Mn (Im-3m) by DFT (PBEsol) (remark: not the ground state) => density of states within about 0.2 eV of the Fermi energy 2.068 states/eV per atom, average Fermi velocity 2.669 10⁵ m/s, spin polarisation in the vicinity of the Fermi level 46.29 %, largest local spin magnetic moment μ_spin 0.752 Bohr magnetons [measured: Mn (α, I-43m): ordered moment 1.83 μB (for Mn, site II, noncollinear antiferromagnetic state, Freeman-Watson form factor, neutron diffraction)]
GeSiN₂O (P2₁), biaxial ε∥ = -1.2%, (001) plane by HSE06@PBE => calculated electronic band gap 5.46 eV